{"formula": "Fe2IrSi", "sg": "P4mm", "xc": "r²SCAN", "net moment [μB/atom]": 1.26}
{"formula": "WCrP2", "sg": "Imm2, no. 44", "xc": "r²SCAN", "net moment [μB/atom]": 0.00}
{"formula": "Pu4Sb2AsN2", "sg": "C2/m, no. 12", "xc": "r²SCAN", "net moment [μB/atom]": 0.00}
{"formula": "C6H10CuN2O6S", "sg": "P-1, no. 2", "xc": "r²SCAN+rVV10", "net moment [μB/atom]": 0.00}